Simulation summary

TlIn3S5 (C2/m)
functional: r2SCAN+rVV10
volumetric mass density: 5.52 g/cm^3
energy relative to competing phases: -7 meV per atom
energy of cohesion: 3.61 eV atom⁻¹

tetragonal CuSc2 (I4/mmm, tetragonal)
functional: GGA-PBE
volume per atom: 20 Å^3/atom

tetragonal WSCl2 (I-4m2, tetragonal)
functional: r2SCAN+U
volume per atom: 32 Å^3/atom

tetragonal Pt2UGe2 (P4/nmm, tetragonal)
functional: r²SCAN
volumetric mass density: 13.67 g/cm^3
energy relative to competing phases: -46 meV per atom
energy of cohesion: 5.67 eV atom⁻¹
Fermi-level density of states: 0.46 per eV per atom

cubic NaPF6 (Fm-3m, cubic)
functional: r²SCAN
volumetric mass density: 2.39 g/cm^3
energy relative to competing phases: 8 meV per atom
energy of cohesion: 4.17 eV atom⁻¹
expt.: density = 2.505 g/cm³ (cubic)

rhombohedral TaBa3NaO6 (R-3c, rhombohedral)
functional: r2SCANh
magnetic moment per atom: 0.0 Bohr magnetons per atom

orthorhombic NiLiAsO4 (Cmcm, orthorhombic), element: Li
functional: r2SCAN+U
mean binding energy of lithium in the compound: 4.92 eV atom⁻¹
average potential vs. Li metal for complete Li removal: 4.92 V
(V_filled − V_empty)/V_empty for Li insertion: 12.5 %
E_hull of the fully Li-depleted phase (that phase excluded from the hull): 111 meV per atom
average voltage for full Li extraction: 4.92 V

tetragonal VNb5Si2 (I4/mcm, tetragonal), spin polarization neglected
functional: r²SCAN
volume per atom: 17 Å^3/atom